With ωB97M-V/C-PCM//B3LYP-D4 with no outer waters and a literature proton hydration energy, we obtain for the uptake of H⁺ and Cl⁻ ions by the [TaOCl(OH)3(H2O)]⁻ anion in aqueous medium to form [TaCl2(OH)4]⁻ plus H2O (remark: not checked against measurements, and ωB97M-V/SMD's mean absolute error on binding constants is 8.1 log units) a log10 of the equilibrium constant at 25 °C of 4.6.
With PBE0-D3(BJ)/SMD//B3LYP-D4 with 12 explicit outer waters, we obtain for [SiO2(OH)2]²⁻ + H4SiO4 ⇌ [SiO(H2SiO4)(OH)2]²⁻ + H2O in water (ligand, in any protonation state: silicate) (remark: not checked against measurements, and ωB97M-V/SMD's mean absolute error on binding constants is 1.8 log units) a log10 of the equilibrium constant at 25 °C of 2.1.
Calculations on the ligand exchange [Hf(OH)4(H2O)2] + C2H8O7P2 → [Hf(C2H5O7P2)(OH)(H2O)3] + 2 H2O in water (ligand, in any protonation state: 1-hydroxyethane-1,1-diphosphonate) with ωB97M-V/SMD//B3LYP-D4 with no outer waters (remark: not checked against measurements, and ωB97M-V/SMD's mean absolute error on binding constants is 8.1 log units) yield a log10 of the equilibrium constant at 25 °C of 19.4 and a standard Gibbs energy of reaction at 25 °C of -110.6 kJ/mol.
Calculations on the equilibrium in water between reactants [VO2(H2O)4]⁺ + H3PO4 and products [VO2(H3PO4)(H2O)3]⁺ + H2O (ligand, in any protonation state: phosphate) with ωB97M-V/C-PCM//B3LYP-D4 with no outer waters (remark: not checked against measurements, and ωB97M-V/SMD's mean absolute error on binding constants is 8.1 log units) yield a log10 of the equilibrium constant at 25 °C of 1.5.